1. SiH3/Cl-covered δ-Ni2Si(100) (b < a < c, Ni-terminated, 5.7 Cl/nm²), 1.05 nm² cell: rev-vdW-DF2 Bader charge on the adsorbate (net) 0.23 e, ΔΦ_ads -0.25 eV, top harmonic vibrational frequency of the adsorbed species 2177 cm-1
2. alpha-Al2O3 (R-3c), Ge incorporated on the Al sublattice, net spin 0 μB at charge +1 and 1 μB at charge 0: DD-r2SCAN + one-dimensional multiphonon theory with HSE06 coupling (remark: one charge is never the lowest (negative U); from an extrapolated curve; near or past the s-wave limit, so it only shows fast capture; such values missed their lab check badly, and real capture can be far faster) direct MPE electron capture cross section at 300 K (initial charge +1) 3.4e-13 cm²
3. the reaction vtms* → Si(CH3)3* + CH2CH* on Al/Cu-terminated η2-CuAl(001) (axes b < c < a), vtms: vinyltrimethylsilane, SiC5H12: rev-vdW-DF2 (remark: this method missed its lab check) activation energy from the adsorbed reactant 1.68 eV, transition-state energy relative to the gas-phase reactant 0.01 eV
4. interstitial O near the Si2N2O/Si(001) interface, 0.3 Å into the Si from interface 2, bonded to 2 Si at charge 0, bonded to 2 Si at charge -2: HISS (remark: one site in one model; one charge is only metastable; the defect moves or rebonds away from this site; the same calculation in HSE06 missed its lab check) Fermi energy relative to the Si VBM at which charge states 0 and -2 are equally stable 1.83 eV
5. bare p(2×2) buckled-dimer (100) surface of silicon modified by adding 3.4 HCl per square nanometer, recoil ejection of H from the surface, kick along the outward normal to the H atom, which has 1 H-Si bond to the surface and lies 0.52 Å below the highest atom, 1.18 nm² cell at 0 K, one trajectory after a recoil of 3.722 eV: r2SCAN molecular dynamics potential energy gained by the system at time 2.13 fs 1.11 eV, potential energy gained by the system at time 4.94 fs 2.51 eV, potential energy gained by the system at time 9.17 fs 3.14 eV, potential energy gained by the system at time 15.22 fs 3.39 eV
6. CH3 adsorbed on Ru(10-15) precovered with 2.4 Me-amd per nm², 1.69 nm² cell, Me-amd: N,N'-dimethylacetamidinate: rev-vdW-DF2 shortest C-Ru distance (adsorbate C, surface Ru) 2.25 Å, longest C-H bond length in the adsorbate 1.13 Å
7. gas-phase dissociation LaCl2(NHtBu) → LaCl(NHtBu) + Cl: ωB97M-V//ωB97X-D3(BJ) (remark: not checked against measurements) bond dissociation energy (BDE) at 0 K 5.44 eV
8. gas-phase dissociative electron attachment e⁻ + Co(CO)2(NO)(py) → Co(CO)2(py)⁻ + NO, py: pyridine: B2GP-PLYP-D3(BJ)//ωB97X-D3(BJ) (remark: not checked against measurements; a ground state's spin is unsure) thermochemical threshold at 0 K 1.90 eV
9. a single Ir adatom at an A step (with a square microfacet) of Ti(0001): transition-state theory on PBEsol (remark: the same calculation in r2SCAN+rVV10 missed its lab check on barriers; the adatom is metastable, as it's lower once it enters or rearranges the surface; the program warned about an electronic state; the prefactor is assumed, and may be tenfold off) frequency per pathway of exchange descent at the step edge at 25 °C 1.2e+06 s⁻¹, frequency per pathway of exchange descent at the step edge at 100 °C 2.2e+07 s⁻¹, frequency per pathway of exchange descent at the step edge at 250 °C 5.8e+08 s⁻¹, frequency per pathway of exchange descent at the step edge at 400 °C 3.6e+09 s⁻¹
10. gas-phase protolysis Pt(MeCp)(CH3)I2 + HI → Pt(MeCp)I3 + CH4: transition-state theory with Eckart tunneling on PW6B95-D3(BJ)//ωB97X-D3(BJ) (remark: the same calculation in ωB97M-V missed its lab check on rates) log₁₀ of the second-order rate constant (cm³ molecule⁻¹ s⁻¹) in the infinite-pressure limit at 100 °C -31.7, log₁₀ of the second-order rate constant (cm³ molecule⁻¹ s⁻¹) in the infinite-pressure limit at 200 °C -28.0, log₁₀ of the second-order rate constant (cm³ molecule⁻¹ s⁻¹) in the infinite-pressure limit at 300 °C -25.6, log₁₀ of the second-order rate constant (cm³ molecule⁻¹ s⁻¹) in the infinite-pressure limit at 400 °C -23.8
11. indium substituting for hafnium near the interface of amorphous HfO2 on amorphous InGaZn4O7, 0.6 Å into the amorphous HfO2 from interface 2, at a site bonded to 7 O: HSE06 hybrid DFT (remark: one site in one model; involves a charge at which the stack's own anions bond to each other; not converged with the cell's size; this method missed its lab check) defect level (+1/-1) above EV of a-InGaZn4O7 1.50 eV, conduction band minimum of amorphous InGaZn4O7 minus the (+1/-1) charge transition level 0.98 eV, defect level (+1/-1) above EV of a-HfO2 1.50 eV, conduction band minimum of amorphous HfO2 minus the (+1/-1) charge transition level 4.06 eV
12. reaction Rh(MeCp)(chd)* → Rh(MeCp)* + chd* on Rh(100), chd: 1,3-cyclohexadiene: r2SCAN+rVV10//rev-vdW-DF2 (remark: the same calculation in rev-vdW-DF2 missed its lab check; the path may rise further; only an estimate, as no saddle converged) transition-state energy relative to the gas-phase reactant -1.73 eV